DFT results

Calculations on CdZnTe2 [P3m1, trigonal] with PET-OMat-S+D3(BJ) (machine-learned potential) yield a polycrystalline shear modulus in the Voigt-Reuss-Hill approximation of 15.11 GPa, a modulus of elasticity (Hill average) of 40.58 GPa, an elastic tensor component C11 of 62.40 GPa, an elastic tensor component C12 of 34.61 GPa, an elastic tensor component C13 of 28.16 GPa and an elastic tensor component C33 of 81.76 GPa.
With PET-OMat-S (machine-learned potential), we obtain for Co2PtPd [Cmmm, orthorhombic] a polycrystalline shear modulus in the Voigt-Reuss-Hill approximation of 88.33 GPa, a modulus of elasticity (Hill average) of 222.4 GPa, an isotropic Poisson ratio (VRH) of 0.259, a v_L (polycrystal) of 4.564 km s⁻¹, a v_t (polycrystal) of 2.604 km s⁻¹ and a Debye temperature (elastic) of 363.1 K.
Calculations on Mo6GaAs [Pm-3, cubic] with PET-OMAD-S (machine-learned potential) yield a polycrystalline shear modulus in the Voigt-Reuss-Hill approximation of 124.0 GPa, a modulus of elasticity (Hill average) of 316.7 GPa, an elastic tensor component C11 of 455.3 GPa, an elastic tensor component C12 of 126.6 GPa, an elastic tensor component C44 of 102.6 GPa and an isotropic Poisson ratio (VRH) of 0.277.
With MACE-MPA-0 (machine-learned potential), we obtain for SnSi2Ge3 [I-4m2] a polycrystalline shear modulus in the Voigt-Reuss-Hill approximation of 28.15 GPa, a modulus of elasticity (Hill average) of 73.62 GPa, an elastic tensor component C11 of 106.8 GPa, an elastic tensor component C12 of 35.69 GPa, an elastic tensor component C13 of 50.70 GPa and an elastic tensor component C33 of 86.40 GPa.
Calculations on Fe3Ni5Zn2 [P4/mmm, tetragonal] with MACE-MPA-0 (machine-learned potential) yield a polycrystalline shear modulus in the Voigt-Reuss-Hill approximation of 69.87 GPa, a modulus of elasticity (Hill average) of 183.3 GPa, an elastic tensor component C11 of 258.3 GPa, an elastic tensor component C12 of 63.13 GPa, an elastic tensor component C13 of 151.3 GPa and an elastic tensor component C33 of 235.8 GPa.
With PET-MAD-S 1.6 (machine-learned potential), we obtain for CsRbF2 [R-3m, rhombohedral] a polycrystalline shear modulus in the Voigt-Reuss-Hill approximation of 12.19 GPa, a modulus of elasticity (Hill average) of 31.72 GPa, an elastic tensor component C11 of 42.97 GPa, an elastic tensor component C12 of 16.32 GPa, an elastic tensor component C13 of 21.82 GPa and an elastic tensor component C33 of 33.68 GPa.
Calculations on Co3PdSi4 [R3] with PET-OMat-S (machine-learned potential) yield a polycrystalline shear modulus in the Voigt-Reuss-Hill approximation of 82.62 GPa, a modulus of elasticity (Hill average) of 217.8 GPa, an elastic tensor component C11 of 311.3 GPa, an elastic tensor component C12 of 140.9 GPa, an elastic tensor component C13 of 139.9 GPa and an elastic tensor component C33 of 331.2 GPa.
Calculations on B1 scandium monosulfide with PET-OMat-S (machine-learned potential) yield a polycrystalline shear modulus in the Voigt-Reuss-Hill approximation of 39.81 GPa, a modulus of elasticity (Hill average) of 105.1 GPa, an elastic tensor component C11 of 219.5 GPa, an elastic tensor component C12 of 36.29 GPa, an elastic tensor component C44 of 21.01 GPa and an isotropic Poisson ratio (VRH) of 0.320.
With PBE, we obtain for Hg3S2Se [P3m1, trigonal] (fixed Cd3S2Se cell) (remark: doubtful) a polycrystalline shear modulus in the Voigt-Reuss-Hill approximation of 12.56 GPa, a modulus of elasticity (Hill average) of 35.06 GPa, an elastic tensor component C11 of 77.57 GPa, an elastic tensor component C12 of 48.17 GPa, an elastic tensor component C13 of 41.55 GPa and an elastic tensor component C33 of 85.83 GPa.
With PBEsol, we obtain for NbAs [I41md] a polycrystalline shear modulus in the Voigt-Reuss-Hill approximation of 91.77 GPa, a modulus of elasticity (Hill average) of 234.8 GPa, an elastic tensor component C11 of 292.7 GPa, an elastic tensor component C12 of 158.8 GPa, an elastic tensor component C13 of 117.6 GPa and an elastic tensor component C33 of 242.0 GPa.
With PET-MAD-S 1.6 (machine-learned potential), we obtain for LiAsSe2 [C2/m] (started as C2/m) a polycrystalline shear modulus in the Voigt-Reuss-Hill approximation of 14.81 GPa, a modulus of elasticity (Hill average) of 36.21 GPa, an isotropic Poisson ratio (VRH) of 0.222, a v_L (polycrystal) of 3.056 km s⁻¹, a v_t (polycrystal) of 1.826 km s⁻¹ and a Debye temperature (elastic) of 213.4 K.
Calculations on wurtzite AlP [P63mc] with PBEsol yield a polycrystalline shear modulus in the Voigt-Reuss-Hill approximation of 44.06 GPa, a modulus of elasticity (Hill average) of 113.1 GPa, an elastic tensor component C11 of 152.1 GPa, an elastic tensor component C12 of 61.28 GPa and an elastic tensor component C13 of 45.94 GPa.
With PET-OMat-S (machine-learned potential), we obtain for In2AlSbAs2 [Imm2, orthorhombic] (fixed In2GaSbAs2 cell) a polycrystalline shear modulus in the Voigt-Reuss-Hill approximation of 26.20 GPa, a modulus of elasticity (Hill average) of 66.55 GPa, an isotropic Poisson ratio (VRH) of 0.270, a v_L (polycrystal) of 4.109 km s⁻¹, a v_t (polycrystal) of 2.307 km s⁻¹ and a Debye temperature (elastic) of 246.8 K.
With PET-OMat-S (machine-learned potential), we obtain for Y2Ru2GeSi [Pmn21] a polycrystalline shear modulus in the Voigt-Reuss-Hill approximation of 49.68 GPa and a modulus of elasticity (Hill average) of 131.1 GPa.
With MACE-MPA-0 (machine-learned potential), we obtain for RuCo2PdSi8 [Pmmm] a polycrystalline shear modulus in the Voigt-Reuss-Hill approximation of 35.89 GPa and a modulus of elasticity (Hill average) of 100.3 GPa.
With PET-OMat-S (machine-learned potential), we obtain for Cu3Au-type Ag3Au a polycrystalline shear modulus in the Voigt-Reuss-Hill approximation of 23.43 GPa, a modulus of elasticity (Hill average) of 65.04 GPa, an elastic tensor component C11 of 113.6 GPa, an elastic tensor component C12 of 88.06 GPa, an elastic tensor component C44 of 35.17 GPa and an isotropic Poisson ratio (VRH) of 0.388.